{"compound": "SrTe", "space_group": "P63/mmc", "system": "(10-10) surface, 15.9 Å film", "method": "r2SCAN", "surface energy [J/m²]": 0.50}
{"compound": "hafnium zirconium niobium silicide HfZrNb2Si2", "space_group": "I4mm", "system": "aluminum substitutional on silicon (next to 4 Hf, 4 Nb and 1 Zr), 1 in 10", "method": "r2SCAN", "lattice constant a [Å]": 3.824, "lattice constant c [Å]": 14.79, "mean distance from the doped site to its 9 nearest neighbours [Å]": 2.807, "change in volume per atom [%]": 0.579}
{"compound": "barium manganese iridium arsenide BaMnIrAs2", "space_group": "I-4m2", "system": "(100) facet, 3.9 Å film", "method": "HSE06", "remark": "not the ground state", "calculated band gap [eV]": 0.00}
{"compound": "cesium scandium manganese bromide CsScMnBr6", "space_group": "P312", "method": "MACE-MPA-0 (machine-learned potential)", "formation energy [eV per atom]": -1.64}
{"compound": "Rh-Pd compound RhPd7", "space_group": "Fm-3m", "system": "neutral boron interstitial, 32-atom cell", "method": "AM05", "density of states within about 0.4 eV of the Fermi level [states/eV per atom]": 1.597}
{"compound": "barium thallium chromium oxide BaTl2Cr2O8", "space_group": "R-3m", "method": "HSE06", "calculated widest gap near the Fermi level [eV]": 3.539, "calculated gap between filled and empty levels [eV]": 3.539}
{"compound": "Li2NiO3", "space_group": "C2/m", "system": "(010) surface, 8.4 Å film", "method": "PBEsol+DMFT", "largest lasting moment of a d shell in the paramagnet [μB]": 0.811, "largest instantaneous moment of a d shell [μB]": 1.397, "mass enhancement of the quasiparticles": 3.069}
{"compound": "Ti4RuNi3", "space_group": "P4/mmm", "system": "Co substituting for Ru, 1 in 4", "method": "HSE06", "substitution energy [eV]": 1.42}
{"compound": "(100) Cu2SiSe3 surface", "space_group": "Cmc2_1", "system": "17.2 Å film", "method": "r2SCAN", "electron affinity [eV]": 3.68}
{"compound": "In4Al3Sb7", "space_group": "Cm", "method": "r2SCAN", "lattice constant a [Å]": 19.67, "lattice constant b [Å]": 4.525, "lattice constant c [Å]": 11.05}
{"compound": "mercury lead oxide HgPbO3", "space_group": "R-3", "system": "(11-20) facet, 5.8 Å film", "method": "LDA", "electron affinity [eV]": 6.41}
{"compound": "Pd-Ni compound Pd13Ni2", "space_group": "P-1", "system": "neutral palladium vacancy (site 4 of 7), 30-atom cell, Ni-rich", "method": "r²SCAN+rVV10", "remark": "doubtful: it includes the strain energy of another functional's geometry", "formation energy [eV]": 1.57}
{"compound": "ScSbSe2Te", "system": "neutral Te-on-Sb antisite (site 3 of 3) in a sheet, 30-atom cell, from the pure elements", "method": "HSE06", "remark": "doubtful: it includes the strain energy of another functional's geometry", "formation energy [eV]": 1.37}
{"compound": "Nb5W3", "space_group": "P4/mmm", "system": "(110) surface, 11.4 Å film", "method": "rev-vdW-DF2", "remark": "doubtful: it includes the strain energy of another functional's geometry", "surface energy [J/m²]": 2.81}
{"compound": "Co-Cu-Al compound CoCuAl4", "space_group": "P3m1", "system": "neutral aluminum vacancy (next to 12 Al), 24-atom cell", "method": "HSE12", "density of states within about 0.4 eV of the Fermi level [states/eV per atom]": 0.267, "spin polarisation near the Fermi level [%]": -1.02, "largest spin moment on one atom [μB]": 1.891}
{"compound": "YSiTe3", "space_group": "P-31m", "system": "atomically thin sheet, 2 layers", "method": "r²SCAN+rVV10", "ionization energy [eV]": 5.93}